{"formula": "reaction Mo(C6H6)(CO)3(g) + 3/4 CH3CH2OH(g) → Mo(s) + 5/4 C6H6(g) + 3/4 CH3CHO(g) + 3/2 CO2(g)", "xc": "optB88-vdW//rev-vdW-DF2", "remark": "this method missed its lab check, putting depositions too far uphill", "reaction energy from total electronic energies [eV]": -0.61, "Gibbs free energy of reaction at 200 °C and 1 bar partial pressure of each gas [eV]": -1.68, "Gibbs free energy of reaction at 300 °C and 1 bar partial pressure of each gas [eV]": -1.89, "Gibbs free energy of reaction at 400 °C and 1 bar partial pressure of each gas [eV]": -2.10}
{"formula": "sinoite (Si2N2O)", "case": "Si vacancy, charge +1, spin 1/2, about C1 symmetry, nucleus: N with 3 Si at 1.72 to 1.74 Å, 2.48 Å from the atom with the most spin", "xc": "HSE06 hybrid DFT", "remark": "the state is in doubt", "p contribution to the site's PAW-sphere spin magnetisation [electrons]": 0.132}
{"formula": "displacement of H2O from [In(H2O)6]³⁺ by C2H6O2 to form [In(C2H6O2)(H2O)5]³⁺ in aqueous solution", "case": "ligand, in any protonation state: ethylene glycol", "xc": "r²SCAN-D4/SMD//B3LYP-D4 with no outer waters", "remark": "the same calculation in ωB97M-V/SMD missed its lab check; the method's mean absolute error on like measurements is 8.8 log units", "log K for binding at 25 °C": -0.3}
{"formula": "a free-standing (101) film of 5 cation layers cut from tetragonal (P42/nmc) Hf0.5Zr0.5O2", "case": "indexed on a 3.6 × 3.6 × 5.2 Å cell, Hf and Zr in alternate planes, at +1.5% biaxial strain, bare", "xc": "r²SCAN+rVV10", "remark": "not checked against measurements; it may have no barrier to the lower form; only metastable", "effective coordination number CN_eff for cation plane 1, starting from the surface with positive polarization charge": 5.6, "effective coordination number CN_eff for cation plane 2, starting from the surface with positive polarization charge": 6.6, "effective coordination number CN_eff for cation plane 3, starting from the surface with positive polarization charge": 6.6, "effective coordination number CN_eff for cation plane 4, starting from the surface with positive polarization charge": 6.6, "effective coordination number CN_eff for cation plane 5, starting from the surface with positive polarization charge": 5.5}